Simulation summary

single Re atom on free-standing monolayer 1H-WSe₂ with one Se of the top layer substituted by O, at the top of the penetration barrier by r²SCAN+rVV10 -> shortest rhenium–selenium distance 2.45 angstrom, deformation energy of the sheet 6.40 eV